Calculated properties

crystal  symmetry  case  functional  volume [Å³ per atom]
Pt<sub>3</sub>TeS<sub>3</sub>Se<sub>2</sub>  P3m1  (0001) in-plane biaxial strain of -1%  r2SCAN+D3(BJ)  20